Computed values

At the r²SCAN+rVV10 level, the reaction SiH3(g) + H* → SiH4(g) (abstraction by a radical) at a surface Si atom at a step's edge on H-covered Si(001)-2×1 with unrebonded SB steps (4.73 nm² cell) shows a ZPE correction to the transition state energy, referenced to the separated reactants of 0.00 eV and a zero-point energy correction to the reaction energy from the separated reactants to the separated products of 0.06 eV. According to r2SCAN meta-GGA, C at the (21-31) twin boundary in hcp Ru (most stable site, one solute atom per 0.93 nm²) has a distance from the C solute to the nearest Ru atom of 2.01 Å, a Bader partial charge of the C impurity atom of -0.82 e and a V_Voronoi of the C solute of 10.1 Å³. At the optB88-vdW//rev-vdW-DF2 level, CH2CH(ads) → C2H2(ads) + H(ads) on the Rh(111) surface (remark: the same calculation in rev-vdW-DF2 missed its lab check) shows an E_TS − E_IS, with the adsorbed reactant as initial state of 0.27 eV. According to ωB97M-V//PBE0-D3(BJ), the gas-phase reaction N2 → 2 N (remark: not checked against measurements; unsure, as CCSD(T) disagrees) has an enthalpy of reaction at 298 K of 952.4 kJ mol⁻¹. At the optB88-vdW//rev-vdW-DF2 level, SiF2(ads) → SiF(ads) + F(ads) on the Ir(211) surface (remark: the same calculation in rev-vdW-DF2 missed its lab check) shows an E_TS − E_IS, with the adsorbed reactant as initial state of 0.94 eV and a transition-state energy referenced to the vapor-phase reactant of -2.38 eV. At the HSE06-D3(BJ)//r²SCAN+rVV10 level, the reaction O-[C5H13O2Si]* + HfI4 → O-HfI3* + [C5H13O2Si]I at a full inhibitor layer of trimethoxy(propyl)silane (bound by Si(nPr)(OMe)3 + H* → SiC5H13O2* + CH4O; 2.8 per nm²) on amorphous SiO2 film surface with an areal OH density of 4.1/nm² (1.45 nm² cell) (remark: not checked against measurements; a higher saddle may lie on the way; an unconfirmed saddle; one patch of a glass that a learned potential made; the slab has a lower form) shows a transition-state energy relative to the separated reactants of 2.17 eV and a barrier height measured from the adsorbed state of 2.85 eV. At the r2SCAN meta-GGA level, an In atom (neighbours O at 2.06, 2.07, 2.07 and 2.07 Å; nearest metal Zn at 3.12 Å; 2.58 Å from the defect) at an O vacancy (charge +1; the missing O was bonded to 2 In and 1 Ga; nearest metals In at 2.1 Å, Ga at 2.5 Å, In at 2.6 Å, Zn at 3.1 Å and In at 4.0 Å) in amorphous indium gallium zinc oxide with an atomic ratio of In:Ga:Zn = 1:1:2 (remark: a learned potential made the glass; this form is never the stable one in HSE06) shows a s-projected atomic spin population (PAW sphere) of 0.005 electrons, a l = 1 projected spin population in the atom's PAW augmentation sphere of 0.006 electrons and a d component of the site-projected spin magnetisation (PAW sphere) of 0.007 electrons. According to rev-vdW-DF2//r²SCAN+rVV10, the reaction MoCl5 → MoCl4* + Cl* at a full inhibitor layer of 1,2,4-triazole (bound by triazole → C2H2N3* + ½ H2; 5.6 per nm²), less one molecule per cell, on TiN(100) (clean surface) (1.78 nm² cell) (remark: not checked against measurements; its electronic state is in doubt) has a ΔE_rxn (separated reactants → adsorbed products) of -2.42 eV. According to r²SCAN on HSE06 geometries, rhodium on the gallium site in InGaZnO4 (space group P2/m) (Ga and Zn ordered in rows, charge +1, spin 1/2, about Cs symmetry, nucleus: Ga with 4 O at 1.88 to 1.91 Å, 3.15 Å from the atom with the most spin) (remark: the isotropic part lacks core polarization; in a test radical the isotropic part was over 25% off the all-electron value) has a gallium-69 contact hyperfine constant of -12.8 MHz and a Ga-69 dipolar hyperfine constant A_dip (A∥ = A_iso + 2A_dip) of 0.29 MHz. At the r2SCAN meta-GGA level, an O atom (neighbours Zn at 1.95 Å (which has 4 O), In at 2.15 Å (6 O), In at 2.22 Å (4 O), In at 2.23 Å (6 O); 3.39 Å from the defect) at an O vacancy (charge +1; the missing O was bonded to 4 In; nearest metals In at 2.0 Å, In at 2.3 Å, In at 2.4 Å, In at 2.8 Å and Zn at 3.7 Å) in amorphous In-Zn mixed oxide with a molar In-to-Zn ratio of 2:1 (remark: a learned potential made the glass; the structure isn't a minimum in HSE06; it may ionize in a larger cell; this form is never the stable one in HSE06) shows a s-projected atomic spin population (PAW sphere) of 0.003 electrons and a l = 1 projected spin population in the atom's PAW augmentation sphere of 0.037 electrons. According to BEEF-vdW on rescaled rev-vdW-DF2 geometries, S in place of one Co atom in the top plane of the ferromagnetic Co(0001) surface (remark: the same calculation in rev-vdW-DF2 missed its lab check on pure metals) has an energy of substituting sulfur from gaseous H2S less H2 for cobalt, with the removed atom going to ferromagnetic solid cobalt of -0.94 eV and an energy of the impurity at this site relative to the same kind of site 4.0 Å deep (negative means more stable here) of -1.75 eV. According to HSE06 on r²SCAN+rVV10 geometries, Te-doped orthorhombic Pbcn HfO2 with 6.25% of cation sites doped (stress-free, one quasi-random Hf30Te2O64 cell) (remark: not checked against measurements) has an energy referenced to the polar Pca21 structure of 10.0 meV per formula unit. According to ωB97M-V//ωB97X-D3(BJ), the formation of CF2Cl⁻ and neutral CF2Cl by electron attachment to gas-phase CF2ClCF2Cl (parent molecule: 1,2-dichlorotetrafluoroethane) (remark: not checked against measurements) has a thermochemical threshold E_th(0 K) of 1.76 eV. According to transition-state theory on r²SCAN+rVV10, one HF molecule in P-doped silica glass (PSG, atomic P/Si = 1/8, Si32P4O74 supercell) (at one cell's bottleneck, centred 2.12 Å from the nearest atom of the undisturbed glass, closest contact H to O 1.96 Å) (remark: not checked against measurements; the glass is a bond-switching model; may hold only below about 10^-1 Pa; a lower path may be missing; uncertain by an order of magnitude or more; a real film may be far more permeable) has a common logarithm of that cell's permeation coefficient in mol/(m s Pa) for a dilute gas at 25 °C of -13.5. According to HSE06+rVV10 on r²SCAN+rVV10 geometries, one Pd atom on free-standing pristine monolayer 1H-MoS2 (remark: the same calculation in r2SCAN+rVV10 missed its lab check; the top is a crossing of two electronic states) has a transition-state energy relative to the isolated atom, for passage through the sheet of 3.17 eV. At the r²SCAN on r²SCAN+rVV10 geometries level, the reaction Al-O + NH3 → Al-NH2 + H-O of one molecule with one Al-O bond in Al2O3 in the amorphous state (at one 1.91 Å bond picked as typical, with the attacked Al bonded to 5 O, and the leaving O to 4 Al at angles of 91°, 92° and 156° to the bond) (remark: barely checked against measurements; a learned potential made the glass; other bonds change too; probably about 0.2 eV too low, to judge by coupled cluster on molecules; the search is unsure in glasses with a metal; includes the molecule's move from another atom, where it may react more easily; the attacked bond doesn't fully break; the starting state may be no true minimum) shows a barrier to reaction from the molecule's energetically most favourable state beside the bond of 1.65 eV. According to rev-vdW-DF2//r²SCAN+rVV10, the reaction O-H* + HfI4 → O-HfI3* + HI at a full inhibitor layer of bis(dimethylamino)dimethylsilane (bound by SiMe2(NMe2)2 + H* → SiC4H12N* + C2H7N; 1.7 per nm²), less one molecule per cell, on amorphous HfO2 film surface with an areal OH density of 6.7/nm² (1.19 nm² cell) (remark: not checked against measurements; from a constrained structure, not a true saddle; one patch of a glass that a learned potential made; the top may be a constrained point on the way into the layer) has a transition-state energy relative to the separated reactants of -0.81 eV and a change in transition-state energy due to the inhibitor (inhibited − uninhibited, most favorable site on each) of 0.92 eV. At the ωB97X-D3(BJ) level, gaseous C2F5CN⁻ (doublet, much stretched, anion of: pentafluoropropionitrile) shows a most positive spin population of an individual fluorine atom from Hirshfeld analysis of 0.28, a min. Hirshfeld spin on one C atom of 0.03, a most positive spin population of an individual carbon atom from Hirshfeld analysis of 0.39 and a spin population (Hirshfeld) of the nitrogen atom of 0.20. According to HSE06-D3(BJ)//r²SCAN+rVV10 with a CCSD(T) cluster correction, the reaction H* + Cl* → HCl(g) (recombinative desorption) at the two atoms of one dimer (Si-H and Ge-Cl) on otherwise H-terminated Si(001)-(2×1) (2.36 nm² cell) (remark: not checked against measurements) has a reaction energy to the separated products of 2.46 eV, a pre-desorption reaction energy (to adsorbed products) of 2.39 eV and an E_des of the gaseous product of 0.06 eV. At the optB88-vdW//rev-vdW-DF2 level, SiHCl2* → SiHCl* + Cl* on Ni/Si-terminated NiSi(111) (remark: not checked against measurements) shows a ΔE of reaction with adsorbates at infinite separation of -0.51 eV. At the r2SCAN meta-GGA level, a freestanding 1.29 nm thick membrane with (100) surface orientation, made of NiAl (space group Pm-3m) (9 atomic layers, both faces Al-terminated, with 6.1 O atoms/nm² adsorbed in an ordered layer on the top face) (remark: this method missed its lab check on elements' work functions) shows an average work function of the top and bottom surfaces of 4.69 eV. According to r²SCAN + T-matrix and Boltzmann transport, oxygen on the carbon site in 3C-SiC (charge +2, no free-carrier scattering, 1e20 defects/cm³) (remark: this method missed its lab check on dopants that give free carriers; the defect's scattering is probably a little low; may not be converged in the phonon mesh) has a reduction in lattice thermal conductivity at 300 K of 42 % and a 300 K thermal resistivity rise due to defects of 1.4 m K/kW. At the HSE06 ΔSCF on r²SCAN geometries level, a hydroxyl's O at interstitial H (charge -1; with two electrons trapped on metals) in amorphous indium gallium zinc oxide with an atomic ratio of In:Ga:Zn = 2:1:2 (remark: a learned potential made the glass; most sites may ionize in a larger cell; some sites aren't minima in HSE06; most sites include a lasting rearrangement of the glass; most sites are probably less stable than at charge +1) shows a 1σ of the O 1s CLS (N = 16 sites) of 0.49 eV. At the HSE06 on r²SCAN+rVV10 geometries level, wurtzite AlN doped with Zn on 6.25% of cation sites and charge-compensated by vacancies on 2.08% of the N sites (stress-free, one quasi-random Al45Zn3N47 cell) (remark: this method missed its lab check) shows a calculated E_gap (counting any defect levels) of 2.52 eV.